Computed values

Task: estimate the r2SCAN result for Ar at the Σ13 (320)[001] symmetric tilt grain boundary in fcc Cu (substituting on the most open Cu site, one solute atom per 0.69 nm²) (remark: this method missed its lab check).
Answer: segregation energy ΔE_seg from a bulk Cu substitutional site (negative if bound) -1.61 eV